GeMn<sub>5</sub>Si<sub>2</sub> [Cmcm] was studied in r²SCAN, where its formation energy equals -0.3 eV/atom.
Within r²SCAN+U, a (110) slab of pyroxene Ge<sub>2</sub>MnO<sub>6</sub>Sr is found to have a surface energy σ of 0.8 J/m2.
Ti3Ni4 [R-3] was studied in r²SCAN, where its formation energy equals -0.4 eV/atom.
Within r²SCAN, harmonic, NO<sub>2</sub>Zr<sub>5</sub> [C2/c] is found to have a minimum optical phonon frequency at q = 0 (r2SCAN, imaginary given as negative) of 122 cm⁻¹, an ω<sub>max</sub>(Γ) (r2SCAN, no LO-TO splitting) of 495 cm⁻¹, an ω<sub>min</sub> at cell-doubling q-points (r2SCAN, negative if imaginary) of 79 cm⁻¹, a r2SCAN most negative phonon frequency (0 if no imaginary modes) of 0 cm⁻¹, a r²SCAN maximum phonon frequency ω<sub>max</sub> of 499 cm⁻¹ and an avg. phonon freq. (DFT, r2SCAN) of 267 cm⁻¹.
Within r²SCAN+rVV10, As<sub>7</sub>FeGe<sub>8</sub>Te<sub>20</sub> [Cm] is found to have a site magnetic moment (max.) of 2.09 Bohr magnetons and a μ<sub>0M</sub> of 0.01 T.
AgBaIn<sub>2</sub>Sn [I4mm] was studied in r²SCAN, where its net magnetization equals 0.0 μB per atom.
Within HSE, Sr2MgTeO6 [C2/m] is found to have a V/N of 12 Å^3/atom.
A neutral missing O atom in M-type gadolinium orthotantalate [C2/c] was studied in r²SCAN, where its net moment change per monovacancy (ΔM<sub>vac</sub>) equals 0.00 Bohr magnetons.